Simulation summary

At the HISS level, H_i near the a-SiO2/a-InGaZnO4 interface (0.6 Å inside a-SiO2 from interface 2, coordinated by 1 O (q = +1) or by 1 In and 1 Zn (q = -1)) (remark: one site in one model; one charge is only metastable; includes a wider rearrangement of the stack; its depth differs with its charge; the same calculation in HSE06 missed its lab check) shows a (+1/-1) charge transition level above the VBM of amorphous InGaZnO4 of 4.14 eV.
At the HSE level, interstitial H near the interface of amorphous Al2O3 on amorphous InGaZnO4 (5.2 Å into the amorphous Al2O3 from interface 2, bonded to 1 O at charge +1, bonded to 3 Al at charge -1) (remark: one site in one model; a metastable level; its depth differs with its charge; this method missed its lab check) shows a (0/-1) charge transition level above the VBM of amorphous InGaZnO4 of 2.15 eV, a trap level (0/-1) below E_C of a-InGaZnO4 of 0.48 eV, a (0/-1) charge transition level above the VBM of amorphous Al2O3 of 1.83 eV and a trap level (0/-1) below E_C of a-Al2O3 of 3.60 eV.